{"compound": "Ge4SSeTe2", "space_group": "R3m", "system": "R3m ordered phase, 40% dissimilar pairs", "method": "DFT-PBEsol", "energy per atom referenced to the R3m-ordered phase with 20% unlike pairs [meV/atom]": -1.859}
{"compound": "W2S3Se", "space_group": "R3m", "system": "R3m order with 15% unlike pairs", "method": "HSE06+D3(BJ)", "remark": "doubtful: it includes the strain energy of another functional's geometry", "energy per atom referenced to the R3m-ordered phase with 20% unlike pairs [meV/atom]": 0.807}
{"compound": "Hg2CdMgSe4", "space_group": "R3m", "system": "R3m ordered phase, 30% dissimilar pairs", "method": "DFT-r2SCAN", "energy per atom referenced to the R3m-ordered phase with 20% unlike pairs [meV/atom]": 0.407}
{"compound": "Al5N2PAs2", "space_group": "R3m", "system": "R3m order with 30% unlike pairs", "method": "SCAN+rVV10", "remark": "doubtful: it includes the strain energy of another functional's geometry", "energy per atom referenced to the R3m-ordered phase with 20% unlike pairs [meV/atom]": -0.268}
{"compound": "ZnHgMg2S4", "space_group": "R3m", "system": "R3m ordered phase, 40% dissimilar pairs", "method": "DFT-r2SCAN", "energy per atom referenced to the R3m-ordered phase with 20% unlike pairs [meV/atom]": 1.314}
{"compound": "Ge4S2SeTe", "space_group": "R3m", "system": "R3m ordered phase, 30% dissimilar pairs", "method": "DFT-r2SCAN", "energy per atom referenced to the R3m-ordered phase with 20% unlike pairs [meV/atom]": -0.374}